First-principles data

CdAlPSe (R3m, no. 160); PET-MAD-S 1.6 (machine-learned potential) (remark: without LO-TO splitting); highest optical phonon frequency at Γ: 402 1/cm